c-boron nitride (110) surface, 5.1 Å thin film by r2SCAN -> ionization potential 6.7 eV